First-principles data

According to LDA, the (100) surface plane of Mg2ZnS2Se (#36) (thickness t = 17.9 Å) (remark: doubtful: it includes the strain energy of another functional's geometry) has a γ_surf of 0.7 J/m2.

At the PET-OMat-S (machine-learned potential) level, the (10-10) surface plane of La3Bi2Se (#164) (thickness t = 3.9 Å) shows a γ_surf of 1.0 J/m2.

Experiment gives SiO2 (phase not stated) a mean surface energy of 0.287 J/m² (surface free energy in vacuo). At the PET-MAD-S 1.6 (machine-learned potential) level, the (001) surface plane of α-cristobalite SiO2 (thickness t = 10.6 Å) shows a γ_surf of 2.2 J/m2.

According to mBEEF, the (11-20) surface plane of CaAuP (#194) (thickness t = 4.2 Å) (remark: doubtful: it includes the strain energy of another functional's geometry) has a γ_surf of 0.9 J/m2.

At the LDA level, the (010) surface plane of Sc6ZnAl5 (#65) (thickness t = 14.2 Å) (remark: doubtful: it includes the strain energy of another functional's geometry) shows a γ_surf of 1.6 J/m2.

At the r2SCAN level, the (11-20) surface plane of Si5C3 (#156) (thickness t = 4.8 Å) shows a γ_surf of 1.6 J/m2.

At the PBEsol level, the (11-20) surface plane of Sc4Zn3Al (#166) (thickness t = 11.7 Å) shows a γ_surf of 1.5 J/m2.

At the MACE-MPA-0+D3(BJ) (machine-learned potential) level, the (110) surface of TiVCoAl (F-43m) (8.4 Å film) shows a γ_surf of 2.8 J/m2.

According to PBEsol, the (10-11) surface plane of EuCd2Sb2 (#164) (thickness t = 10.7 Å) has a γ_surf of 0.4 J/m2.

At the PET-OMat-S (machine-learned potential) level, the (100) surface of Zr6PdIn (I4/mmm) (11.0 Å film) shows a γ_surf of 1.4 J/m2.

At the MACE-MPA-0 (machine-learned potential) level, the (101) surface plane of TaRu5Si4 (#123) (thickness t = 8.6 Å) shows a γ_surf of 2.6 J/m2.

According to SCAN+rVV10, the (100) surface plane of ZrIn2Al (#139) (thickness t = 8.2 Å) (remark: doubtful: it includes the strain energy of another functional's geometry) has a γ_surf of 1.6 J/m2.

According to HSE06, the (100) surface plane of Ta3WMo (#12) (thickness t = 13.1 Å) (remark: doubtful: it includes the strain energy of another functional's geometry) has a γ_surf of 3.4 J/m2.

According to LDA, the (010) surface of Hf2ZrRhAu2Al3 (Amm2) (17.4 Å film) (remark: doubtful: it includes the strain energy of another functional's geometry) has a γ_surf of 2.1 J/m2.

According to HSE06, the (10-11) surface plane of La2CuAl6Si4 (#166) (thickness t = 10.8 Å) (remark: doubtful: it includes the strain energy of another functional's geometry) has a γ_surf of 1.2 J/m2.

At the HSE06 level, the (10-11) surface plane of SrO (#194) (thickness t = 6.0 Å) shows a γ_surf of 1.0 J/m2.

At the r2SCAN+SOC level, the (11-20) surface of InGa4PSb4 (R3m) (4.3 Å film) (remark: doubtful: it includes the strain energy of another functional's geometry) shows a γ_surf of 0.4 J/m2.

At the HISS level, the (100) surface plane of Y2GaSi2 (#71) (thickness t = 8.0 Å) (remark: doubtful: it includes the strain energy of another functional's geometry) shows a γ_surf of 1.4 J/m2.

At the r2SCAN+SOC level, the (10-10) surface plane of Ti4Ir3 (#176) (thickness t = 12.9 Å) (remark: doubtful: it includes the strain energy of another functional's geometry) shows a γ_surf of 2.4 J/m2.

At the rVV10 level, the (110) surface plane of MnAlSi (#107) (thickness t = 8.5 Å) shows a γ_surf of 1.9 J/m2.

According to PBEsol+SOC, the (10-10) surface plane of EuHgPb (#186) (thickness t = 4.3 Å) has a γ_surf of 0.8 J/m2.

According to HSE06, the (100) surface plane of Y4ZnGa3 (#44) (thickness t = 6.0 Å) (remark: doubtful: it includes the strain energy of another functional's geometry) has a γ_surf of 1.3 J/m2.

At the PET-OMAD-S (machine-learned potential) level, the (001) surface plane of ScRu4Sn6 (#121) (thickness t = 14.6 Å) shows a γ_surf of 1.6 J/m2.

According to r2SCAN, the (100) surface of Zr2MoN3 (C2/m) (5.7 Å film) has a γ_surf of 2.4 J/m2.